r²SCAN predicts that BaAlGe (space group #187) has a mass density of 4.61 g/cm³, an energy relative to competing phases of -22 meV atom⁻¹, a cohesive energy per atom of 3.74 eV per atom and a density of states at the Fermi level of 0.46 per eV per atom.